Calculated properties

| formula | space group | case | method | result |
|---|---|---|---|---|
| KLaHf2O6 | Amm2 | - | SevenNet-0+D3(BJ) (machine-learned potential) | heat of formation -3.42 eV/atom |
| Zn3Cd2SeTe4 | No. 160 | -2.4% uniaxial strain along [1-100], other dimensions held | DFT-PBEsol | theoretical E_g (direct) 0.455 eV |
| Hg2AsBr | No. 156 | - | PET-OMat-S (machine-learned potential) | heat of formation -0.17 eV/atom |
| NaI | Fm-3m | +1.2% biaxial strain in the (001) plane | DFT (LDA) | E_strained − E_unstrained 1.379 meV per atom; average in-plane stress (tensile positive) 0.574 GPa |